Q: What does r2SCAN give for Ta4Mo3 (space group C2/m)?
A: The mean atoms-in-molecules (AIM) charge on Ta is 0.39 e and the mean atoms-in-molecules (AIM) charge on Mo is -0.52 e.

Q: What does r2SCAN give for ZrSc₆Y (space group P6̄m2, no. 187)?
A: The mean atoms-in-molecules (AIM) charge on Y is -0.16 e, the mean atoms-in-molecules (AIM) charge on Sc is 0.59 e and the mean atoms-in-molecules (AIM) charge on Zr is -3.12 e.

Task: estimate the r2SCAN result for Ga₃ZnNi₄Y₂ (space group P4̄m2, no. 115).
Answer: mean atoms-in-molecules (AIM) charge on Y 1.75 e, mean atoms-in-molecules (AIM) charge on Ni -0.69 e, mean atoms-in-molecules (AIM) charge on Zn -0.10 e and mean atoms-in-molecules (AIM) charge on Ga -0.22 e

Q: What does r²SCAN+rVV10 give for MgAgK₃Cl₆ (space group R3̄m, no. 166)?
A: The mean atoms-in-molecules (AIM) charge on K is 0.87 e, the mean atoms-in-molecules (AIM) charge on Ag is 0.60 e, the mean atoms-in-molecules (AIM) charge on Mg is 1.73 e and the mean atoms-in-molecules (AIM) charge on Cl is -0.82 e.

Task: estimate the r²SCAN+rVV10 result for HgUBr3 (space group R-3).
Answer: mean atoms-in-molecules (AIM) charge on Hg 0.02 e, mean atoms-in-molecules (AIM) charge on U 1.97 e and mean atoms-in-molecules (AIM) charge on Br -0.66 e

Task: estimate the r²SCAN+rVV10 result for InCs₄SbCl₁₂ (space group P4/mmm, no. 123).
Answer: mean atoms-in-molecules (AIM) charge on Cs 0.87 e, mean atoms-in-molecules (AIM) charge on In 1.73 e, mean atoms-in-molecules (AIM) charge on Sb 2.34 e and mean atoms-in-molecules (AIM) charge on Cl -0.63 e

Q: What does r2SCAN give for Ag₃MnSc₄ (space group P4/mmm, no. 123)?
A: The mean atoms-in-molecules (AIM) charge on Sc is 1.48 e, the mean atoms-in-molecules (AIM) charge on Mn is -1.29 e and the mean atoms-in-molecules (AIM) charge on Ag is -1.54 e.

Q: What does r2SCAN give for Mg2CuAgBi2 (space group Pm)?
A: The mean atoms-in-molecules (AIM) charge on Mg is 1.56 e, the mean atoms-in-molecules (AIM) charge on Cu is -0.70 e, the mean atoms-in-molecules (AIM) charge on Ag is -0.94 e and the mean atoms-in-molecules (AIM) charge on Bi is -0.74 e.

Task: estimate the r2SCAN result for ZnMg₂ (space group I4/mcm, no. 140).
Answer: mean atoms-in-molecules (AIM) charge on Mg 1.14 e and mean atoms-in-molecules (AIM) charge on Zn -2.28 e

Task: estimate the r²SCAN+rVV10 result for C₁₅H₁₄BrNO₂ (space group P1̄, no. 2).
Answer: mean atoms-in-molecules (AIM) charge on C 0.18 e, mean atoms-in-molecules (AIM) charge on H 0.09 e, mean atoms-in-molecules (AIM) charge on O -1.21 e, mean atoms-in-molecules (AIM) charge on N -1.35 e and mean atoms-in-molecules (AIM) charge on Br -0.11 e

Q: What does r2SCAN give for IrCuAu (space group P4/nmm)?
A: The mean atoms-in-molecules (AIM) charge on Ir is -0.15 e, the mean atoms-in-molecules (AIM) charge on Cu is 0.32 e and the mean atoms-in-molecules (AIM) charge on Au is -0.17 e.

Task: estimate the r2SCAN result for monoclinic CoGe.
Answer: mean atoms-in-molecules (AIM) charge on Co -0.16 e and mean atoms-in-molecules (AIM) charge on Ge 0.16 e

Q: What does r2SCAN give for Cu₂AgSbS₄ (space group I4̄2m, no. 121)?
A: The mean atoms-in-molecules (AIM) charge on Ag is 0.43 e, the mean atoms-in-molecules (AIM) charge on Cu is 0.57 e, the mean atoms-in-molecules (AIM) charge on Sb is 1.49 e and the mean atoms-in-molecules (AIM) charge on S is -0.76 e.

Q: What does r²SCAN+rVV10 give for SnAg₂SbSe₄ (space group I4/mmm, no. 139)?
A: The mean atoms-in-molecules (AIM) charge on Ag is 0.40 e, the mean atoms-in-molecules (AIM) charge on Sn is 1.03 e, the mean atoms-in-molecules (AIM) charge on Sb is 0.92 e and the mean atoms-in-molecules (AIM) charge on Se is -0.69 e.

Task: estimate the r2SCAN result for ScNa₂Rb₃F₉ (space group P3̄m1, no. 164).
Answer: mean atoms-in-molecules (AIM) charge on Rb 0.91 e, mean atoms-in-molecules (AIM) charge on Na 0.90 e, mean atoms-in-molecules (AIM) charge on Sc 2.22 e and mean atoms-in-molecules (AIM) charge on F -0.75 e

Task: estimate the r2SCAN result for K3VO3Se (space group P21/m).
Answer: mean atoms-in-molecules (AIM) charge on K 0.84 e, mean atoms-in-molecules (AIM) charge on V 2.06 e, mean atoms-in-molecules (AIM) charge on O -1.13 e and mean atoms-in-molecules (AIM) charge on Se -1.20 e